DFT results

amorphous SiO2 surface with 4.1 OH groups per nm², band of the O-C stretch of CH3 bonded to O (mixed with the bend of OH bonded to Si; the highest in wavenumber of 3 such; one mode per cell) at the reacting site before the step O-H* + O-Hf(OMe)3* → (O)2Hf(OMe)2* + MeOH (earlier: Hf(OMe)4 monomer binds at O-H and loses OMe as MeOH), supercell cross-section 1.5 nm²; PBEsol (remark: not checked against measurements; one small patch, and a learned potential made the glass; rough, from few k-points); sum of the two in-plane components of the infrared intensity per cell: 260 km/mol